Calculated properties

With HSE06, we obtain for a Zr–Ge defect pair (ZrAl–GeAl) in α-alumina (R-3c) a metastable E(2+/+) - E_VBM of 5.25 eV, a metastable E_CBM - E(2+/+) of 2.86 eV, a metastable E(+/0) - E_VBM of 4.10 eV and a metastable donor ionization energy (+/0) of 4.01 eV.
Calculations on AsS2(-111) surface (P-1) (AsS-terminated, with S beneath, from the bulk band edges) with r2SCAN+rVV10 yield a CBM depth below vacuum of 3.93 eV.
Calculations on a substitutional Sb impurity at the Ge site (SbGe) in chalcopyrite BeGeAs2 (optimal growth conditions for forming the defect) with r2SCAN with HSE06 band edges yield an E_form at the VBM (q = +1) of 0.29 eV and an E_form at the VBM (q = 0) of 1.38 eV.
Calculations on Mg migration by the vacancy mechanism in SrMg2Bi2 (P-3m1) (charge: 2, path: the easiest) with HSE06 on a learned potential's paths yield an activation barrier for hopping of 0.57 eV.
With r2SCAN+rVV10, we obtain for ZnIn3AsTe4(013) surface (P1) (Te-terminated, with ZnIn2AsTe beneath, from the bulk band edges) a valence band maximum below the vacuum level of 5.42 eV.
Calculations on Y6RuRh5(021) surface (Cmmm) (terminated by half a layer of Rh, with Y, Rh, Y, Rh, Y and Ru beneath) with r2SCAN yield a WF of 3.12 eV.
Calculations on antisite Sn on the Zr sublattice (SnZr) in ZrSnS3 (Pnma) with HSE06 yield an acceptor ionization energy (0/-) of 1.34 eV, an E_CBM - E(0/-) of 0.19 eV, an E(-/2-) - E_VBM of 1.36 eV and an E_CBM - E(-/2-) of 0.17 eV.
With r2SCAN with HSE06 band edges, we obtain for an O vacancy (VO) in NaErO2 (C2/c) (8f (0.21, 0.44, 0.21)) a ZPL (e⁻ capture at q = +2) of 3.19 eV, a dFC (electron capture, initial charge state +2) of 1.00 eV, a mean phonon energy ħω for electron capture at q = +2 of 47 meV, a lower limit on the Huang–Rhys factor for electron capture by a center of charge +2 of 21.2, a classical barrier for electron capture by multiphonon emission at a center of charge +2 of 1.21 eV and a luminescence peak if a centre of charge +2 captures an electron radiatively of 2.20 eV.
With r2SCAN, we obtain for the (110) surface of NiIrO4 (Cmmm) (ending in half a plane of Ni over O) a WF of 5.18 eV.
With HSE06, we obtain for the (110) surface of CuInSeS (I212121) (ending in S over CuIn, from the bulk band edges) a valence band maximum below the vacuum level of 5.69 eV.
Calculations on Sn migration by the interstitial mechanism in LaAlO3 (R-3c) (rhombohedral, charge 0) with HSE06 (remark: r2SCAN's barrier changed by -0.60 eV from the smaller supercell to the larger, so it may not be converged in the cell's size) yield a barrier to long-range migration in three dimensions of 1.81 eV.
Calculations on Ba3Sc2O7(101) surface (I4/mmm) (terminated by half a layer of Ba, with O, Ba and O beneath) with r2SCAN yield an isotropic part of the surface stress tensor (positive for tension) of 0.5 N/m.
Calculations on Zn8Se7S (F-43m) with r2SCAN yield a NN Zn–S separation of 2.37 angstrom and a NN Zn–Se separation of 2.44 angstrom.
Calculations on a Si vacancy (VSi) in Sr3Si2As4 (C2/c) with HSE06 (remark: further charges may be stable) yield an E(2+/0) - E_VBM of 0.92 eV, an E_CBM - E(2+/0) of 0.57 eV, an E(0/2-) - E_VBM of 1.25 eV and an E_CBM - E(0/2-) of 0.25 eV.
Calculations on NiAs-type aluminum phosphide(11-20) surface (P63/mmc) (AlP-terminated, with AlP beneath) with r2SCAN yield a WF of 5.75 eV.
With r2SCAN, we obtain for LaPdP(0001) surface (P63/mmc) (terminated by half a layer of La, with PdP beneath) a WF of 2.18 eV.